DFT results

Calculations on a substitutional W impurity at the Ti site (W_Ti) in tetragonal zirconium titanium carbide Zr2TiC3 (I4/mmm, #139) (1 in 5) with LDA (remark: doubtful: it includes the strain energy of another functional's geometry) yield a substitutional energy of 0.99 eV.
With r2SCAN, we obtain for a substitutional W impurity at the Co site (W_Co) (12-fold site) in hexagonal intermetallic Co2Al5 (P6_3/mmc, #194) (1 in 8) a mean density of states in a window of roughly ±0.4 eV centred on EF of 0.359 states/eV per atom.
With MACE-MPA-0 (machine-learned potential), we obtain for a substitutional Br impurity at the Te site (Br_Te) (site 1 of 3) in monoclinic barium aluminum telluride Ba2AlTe4 (P2_1/m, #11) (1 in 16) a substitutional energy of -1.44 eV.
Calculations on the (110) facet of tetragonal intermetallic Sc4ZrAg5 (P4/mmm, #123) (9.5 Å film) with MACE-MPA-0 (machine-learned potential) yield a surface energy per unit area of 1.10 J/m^2.
With LDA, we obtain for a sheet of NiTeS (P3m1) (1 layer) (remark: doubtful: it includes the strain energy of another functional's geometry) a formation energy from the elements of -0.14 eV per atom.
Calculations on a substitutional Br impurity at the S site (Br_S) in tetragonal silver zinc manganese sulfide AgZn2MnS4 (I-42m, #121) (1 in 16) with HSE06 yield a total magnetic moment per cell of 17 μ_B and a maximum atom-resolved spin moment of 4.228 μ_B.
Calculations on a (100) film of Ti2Nb3Ru5 (about 13 Å thick ({211} on the underlying cubic axes), with Ni for the outermost Ru) with HISS yield a theoretical Eg of 0.00 eV.
With r2SCAN, we obtain for the (11-20) facet of rhombohedral Zr2Nb2CN3 (R3m, #160) (7.9 Å film) an electron work function of 3.16 eV.
Calculations on a (100)-oriented slab of magnesium tin nitride MgSnN2 (about 9 Å thick ({10-10} on the underlying hexagonal axes), with Pb for the outermost Sn) with HSE12 yield a theoretical Eg of 0.80 eV.
With optPBE-vdW, we obtain for tetragonal Tl4CdHgSi2Te8 (P-42m, #111) an electron effective mass m* of 0.18 m_e.
With HSE06, we obtain for monoclinic Mg4Pb4S7Se (C2/m, #12) a theoretical largest eigenvalue gap in the neighborhood of the Fermi level of 1.094 eV and a theoretical gap between the highest occupied and lowest unoccupied levels of 1.094 eV.
With rev-vdW-DF2, we obtain for the (110) facet of monoclinic rubidium silver telluride RbAg3Te2 (C2/m, #12) (4.3 Å film) a conduction band minimum below the vacuum level of 2.69 eV.
With PBEsol+DMFT, we obtain for tetragonal tantalum niobium selenide TaNb4Se4 (I4/m, #87) a largest lasting magnetic moment of any d shell in the paramagnetic regime of 0.107 μ_B, a maximum equal-time d-shell moment of 1.699 μ_B and a quasiparticle mass renormalisation of 1.104.
With MS-PBEl, we obtain for a substitutional Ti impurity at the Al site (Ti_Al) in tetragonal Al4P3As (I-42m, #121) (1 in 16) a total magnetic moment per cell of 0.999 μ_B and a maximum atom-resolved spin moment of 0.833 μ_B.
With r2SCAN, we obtain for the (10-11) facet of trigonal intermetallic Mg6PtAg2 (P-3m1, #164) (3.7 Å film) (remark: doubtful) a mean density of states in a window of roughly ±0.2 eV centred on EF of 0.462 states/eV per atom.
With r2SCAN+SOC, we obtain for the (010) facet of orthorhombic yttrium iridium silicide YIrSi (Pnma, #62) (6.3 Å film) an electron work function of 4.02 eV.
With PBEsol, we obtain for neutral antisite Pt on the Rh sublattice (Pt_Rh) in tetragonal intermetallic Rh2PtIn (P4/mmm, #123) (32-atom cell) a mean density of states in a window of roughly ±0.4 eV centred on EF of 0.913 states/eV per atom.
With SevenNet-0 (machine-learned potential), we obtain for the (101) facet of scheelite ZrGeO4 (4.4 Å film) a surface energy per unit area of 0.86 J/m^2.
With r2SCAN, we obtain for a neutral missing Si atom (v_Si) (site 2 of 4) in monoclinic titanium niobium silicide Ti5Nb5Si6 (Cm, #8) (48-atom cell) a mean density of states in a window of roughly ±0.4 eV centred on EF of 0.703 states/eV per atom.
With LDA, we obtain for orthorhombic hafnium titanium boride HfTi2B4 (Immm, #71) a mean density of states in a window of roughly ±0.4 eV centred on EF of 0.386 states/eV per atom.
Calculations on neutral antisite Al on the As sublattice (Al_As) (site 1 of 4) in tetragonal gallium aluminum arsenide GaAl6As7 (I-4m2, #119) (28-atom cell, from the pure elements) with LDA (remark: doubtful: it includes the strain energy of another functional's geometry) yield a formation enthalpy of 2.91 eV.
With r2SCAN+SOC, we obtain for a substitutional Ag impurity at the Au site (Ag_Au) in rhombohedral barium magnesium gold silicide Ba2MgAu6Si (R-3m, #166) (1 in 18) (remark: doubtful: it includes the strain energy of another functional's geometry) a substitutional energy of 0.64 eV.
Calculations on Pd3AuSn2Sb6 (R-3) with PBEsol yield an incompressibility of 93 GPa.
Calculations on the (001) surface of CoCu2Al8 (C2/m) (14.9 Å film) with vdW-DF-C09 (remark: doubtful: it includes the strain energy of another functional's geometry) yield a surface energy per unit area of 1.43 J/m^2.